clean (110)-oriented NiAl surface, surface Ni atom (bonded to 6 Al and 4 Ni, and to Al of the adsorbate; 0.2 Å below the adsorbate-free surface's top heavy atom; one of 2 alike) beside intact adsorbed AlMe3, surface concentration Γ = 1.08 nm⁻² by RPBE ΔSCF on r2SCAN+rVV10 geometries (remark: its lab check passed, but had no case like this) -> BE(Ni 2p3/2) relative to the Fermi edge with single-line experimental calibration 852.57 eV, Ni 2p3/2 core-level shift with respect to the substrate line -0.30 eV